DFT results

- V4NiZn [P4/mmm]: r²SCAN density of states within about 0.2 eV of the Fermi level 0.911 states/eV per atom
- K2SiP2 [Ibam]: MACE-MPA-0 (machine-learned potential) volume 27.4 Å³ per atom